| Crystal | Case | Method | Remark | Result |
|---|---|---|---|---|
| non-crystalline In–Ga–Zn oxide with [In]:[Ga]:[Zn] = 10:1:1 | O atom (bonded to 4 In; 3.49 Å from the defect) at interstitial H (charge -1; as a hydroxyl; nearest metals In at 2.4 Å, In at 2.5 Å, In at 2.6 Å, In at 2.7 Å and In at 2.9 Å) | r2SCAN | such values missed their lab check; a learned potential made the glass; the structure isn't a minimum in HSE06; it may ionize in a larger cell; metals trap two of the electrons, and in HSE06 such forms are almost never as stable as charge +1; includes a lasting rearrangement of the glass | ¹⁷O quadrupolar coupling constant C_Q 2.10 MHz; quadrupolar asymmetry parameter ηQ 0.31 |
| amorphous In-Ga-Zn oxide (In:Ga:Zn = 2:1:1) | O atom (bonded to 1 In, 1 Ga and 1 Zn; 2.93 Å from the defect) at interstitial H (charge -1; as H on metal; nearest metals Zn at 1.6 Å, Zn at 1.7 Å, In at 2.6 Å, Ga at 2.9 Å and Zn at 3.2 Å) | LAK on r2SCAN geometries | such values missed their lab check; a learned potential made the glass; usually not the lowest form at this charge; includes a lasting rearrangement of the glass | ¹⁷O quadrupolar coupling constant C_Q -2.10 MHz |
| amorphous In-Ga-Zn oxide (In:Ga:Zn = 1:3:2) | O atom (bonded to 2 Ga and 1 Zn; to 1 In, 1 Ga and 1 Zn without the defect; 2.31 Å from the defect) at interstitial H (charge -1; as H on metal; nearest metals In at 1.7 Å, Zn at 1.9 Å, Ga at 2.3 Å, Ga at 2.9 Å and In at 3.3 Å) | LAK on r2SCAN geometries | such values missed their lab check; a learned potential made the glass; usually not the lowest form at this charge | ¹⁷O quadrupolar coupling constant C_Q 3.24 MHz |
| InGaZnO4 in the amorphous phase | O atom (bonded to 1 Ga and 2 Zn at 1.83 to 2.05 Å), defect-free, quenched sample 6 | LAK on r2SCAN geometries | such values missed their lab check; a learned potential made the glass | ¹⁷O quadrupolar coupling constant C_Q 3.56 MHz |
| amorphous In-Ga-Zn oxide (In:Ga:Zn = 1:1:2) | O atom (bonded to 1 Ga and 2 Zn; to 1 In, 1 Ga and 2 Zn without the defect; 3.04 Å from the defect) at an O vacancy holding two H (charge +2; as one H on metal and a hydroxyl; the missing O was bonded to 3 In and 1 Zn; nearest metals Zn at 1.9 Å, In at 2.0 Å, In at 2.3 Å, In at 2.9 Å and Zn at 3.7 Å) | HSE06 on r2SCAN geometries | such values missed their lab check; a learned potential made the glass | ¹⁷O quadrupolar coupling constant C_Q 3.00 MHz |
| amorphous In-Ga-Zn oxide (In:Ga:Zn = 3:1:2) | O atom (bonded to 3 In and 1 Zn; 2.99 Å from the defect) at interstitial H (charge -1; as H on metal; nearest metals Zn at 1.7 Å, In at 1.9 Å, Ga at 2.4 Å, Zn at 3.2 Å and In at 3.3 Å) | HSE06 on r2SCAN geometries | such values missed their lab check; a learned potential made the glass; usually not the lowest form at this charge | ¹⁷O quadrupolar coupling constant C_Q -1.41 MHz |
| non-crystalline In–Ga–Zn oxide with [In]:[Ga]:[Zn] = 2:2:1 | O atom (bonded to 1 In and 2 Ga at 1.81 to 2.09 Å), defect-free, quenched sample 5 | r2SCAN with semicore states | such values missed their lab check; a learned potential made the glass | ¹⁷O quadrupolar coupling constant C_Q 3.74 MHz |
| non-crystalline In–Ga–Zn oxide with [In]:[Ga]:[Zn] = 5:1:6 | O atom (bonded to 3 In at 2.10 Å), defect-free, quenched sample 2 | HSE06 on r2SCAN geometries | such values missed their lab check; a learned potential made the glass | ¹⁷O quadrupolar coupling constant C_Q 5.14 MHz |
| a-InGaO (In:Ga = 1:1) | O atom (bonded to 1 In and 2 Ga; 2.96 Å from the defect) at an O vacancy (charge +2; the missing O was bonded to 2 In and 1 Ga; nearest metals In at 2.2 Å, In at 2.2 Å, Ga at 2.3 Å, Ga at 3.5 Å and Ga at 3.5 Å) | r2SCAN | such values missed their lab check; a learned potential made the glass | ¹⁷O quadrupolar coupling constant C_Q 6.15 MHz; quadrupolar asymmetry parameter ηQ 0.57 |
| non-crystalline In–Ga–Zn oxide with [In]:[Ga]:[Zn] = 1:1:4 | O atom (bonded to 1 Ga and 2 Zn; 3.66 Å from the defect) at an O vacancy (charge +2; the missing O was bonded to 1 In and 3 Zn; nearest metals Zn at 1.9 Å, Zn at 2.1 Å, In at 2.2 Å, Zn at 2.5 Å and Zn at 3.6 Å) | HSE06 on r2SCAN geometries | such values missed their lab check; a learned potential made the glass; the sign means little, as η is near 1 | ¹⁷O quadrupolar coupling constant C_Q 4.99 MHz |
| a-InGaO (In:Ga = 3:1) | O atom (bonded to 4 In; 2.34 Å from the defect) at an O vacancy (charge +2; the missing O was bonded to 4 In; nearest metals In at 2.4 Å, In at 2.5 Å, In at 2.6 Å, In at 3.1 Å and In at 3.2 Å) | HSE06 on r2SCAN geometries | such values missed their lab check; a learned potential made the glass; includes a lasting rearrangement of the glass | ¹⁷O quadrupolar coupling constant C_Q -2.09 MHz |
| a-GaZnO (Ga:Zn = 1:5) | O atom (bonded to 1 Ga and 2 Zn; 3.85 Å from the defect) at an O vacancy holding one H (charge -1; as H on metal; the missing O was bonded to 4 Zn; nearest metals Zn at 1.7 Å, Zn at 2.1 Å, Zn at 2.2 Å, Zn at 2.7 Å and Ga at 3.1 Å) | LAK on r2SCAN geometries | such values missed their lab check; a learned potential made the glass; it may ionize in a larger cell; metals trap two of the electrons, and in HSE06 such forms are almost never as stable as charge +1 | ¹⁷O quadrupolar coupling constant C_Q 4.23 MHz |